The Cr_Si defect in α-quartz SiO2 in P3_221 (charge +1, spin 1/2, about C2 symmetry, nucleus: Cr with 4 O at 1.67 to 1.68 Å, part of the defect and with the most spin) was studied in DD-PBE0 on HSE06 geometries (remark: not checked against measurements), where its chromium-53 nuclear quadrupole coupling constant (NQCC) equals 31.4 MHz.
Within rev-vdW-DF2, the reaction CH* → C* + H* on Si-terminated HfSi(210) (axes b < c < a) is found to have a stretched C-H bond length in the TS geometry (bond breaking) of 1.79 Å, a transition-state imaginary-mode wavenumber with immobile slab atoms, sign dropped of 1083 cm^-1, a net QTAIM charge on the adsorbate in the transition state of -1.86 e and a ZPE correction to the forward barrier of -0.13 eV.
Within r2SCAN+rVV10, the reaction MoCl5 → MoCl5* (between the inhibitors) at a full inhibitor layer of acetylacetone (enol) (bound by Hacac → C5H7O2* + ½ H2; 2.7 per nm²) on bare Co(0001) (1.47 nm² cell) (remark: not checked against measurements; other bonds change too; the inhibitors move aside, over an unknown barrier) is found to have a reaction energy from the separated reactants to the adsorbed products of -1.86 eV.
Within RPBE//r2SCAN+rVV10, the ligand transfer F* + BCl3 → Cl* + BFCl2, which hands Cl to a top Zr atom (originally bonded to 6 F; already with 2 Cl in place of as many F) on β-ZrF4(100) (1.54 nm² cell) (remark: not checked against measurements; includes a rearrangement after desorption; other bonds change too) is found to have an E_des of the gaseous product of -1.63 eV.
Within r2SCAN+rVV10, tetragonal-phase Hf0.25Zr0.75O2 with space group P42/nmc (zero pressure, one Zr24Hf8O64 SQS) is found to have an average Bader charge of Hf of 2.74 e, an average Bader charge of Zr of 2.70 e and an average Bader charge of O of -1.35 e.
The H_i–C_O complex in alpha-Al2O3 in R-3c (charge 0, spin 1/2, about C1 symmetry, nucleus: Al with 5 O at 1.84 to 2.03 Å, 1 C at 1.97 Å and 1 H at 2.11 Å, 1.97 Å from the atom with the most spin) was studied in hybrid DFT (HSE06) (remark: the isotropic part lacks core polarization), where its ²⁷Al isotropic hyperfine coupling constant equals 44.4 MHz and its ²⁷Al anisotropic hyperfine constant b (A∥ = a + 2b) equals 7.31 MHz.
A Ga atom (neighbours O at 1.86, 1.90 and 1.92 Å; H at 1.58 Å; nearest metal Ga at 3.02 Å; 1.58 Å from the defect) at an O vacancy holding one H (charge 0; as H on metal; the missing O was bonded to 3 Ga; nearest metals Ga at 1.9 Å, Ga at 2.0 Å, Ga at 2.4 Å, Ga at 3.4 Å and Ga at 3.6 Å) in amorphous Ga2O3 was studied in DFT (r2SCAN) (remark: a learned potential made the glass; it may ionize in a larger cell; this form is never the stable one in HSE06), where its s-like net spin within the atom's PAW radius equals 0.056 electrons, its p-orbital spin population in the atom's PAW sphere equals 0.032 electrons and its d-orbital spin population in the atom's PAW sphere equals -0.001 electrons.
CH3CH2I* → CH3CHI* + H* on Cu(111) was studied in RPBE//rev-vdW-DF2 (remark: not checked against measurements), where its reaction energy with each species adsorbed separately equals 0.98 eV.